DFT results

r²SCAN+D3(BJ) run on GaSeF (P21/m) finished: mean electron mass = 0.38 electron masses
DFT (PBEsol) run on Sn3GeS8 (P1) finished: mean electron mass = 0.30 electron masses
MS2 run on SrHOBr (P63mc) finished: mean electron mass = 0.37 electron masses
DFT (r2SCAN) run on HgMg7O8 (Cmmm) finished: mean electron mass = 0.36 electron masses
DFT (PBEsol) run on Ga2CuLiSe4 (I-42m) finished: mean electron mass = 0.10 electron masses
DFT (PBEsol) run on CsGeFBr2 (P21/m) (remark: doubtful) finished: mean electron mass = 0.55 electron masses
DFT (r2SCAN) run on Cd3BeSe2Te2 (Cmm2) finished: mean electron mass = 0.13 electron masses
TASK run on InRbS2 (I4/mcm) (remark: doubtful) finished: mean electron mass = 0.42 electron masses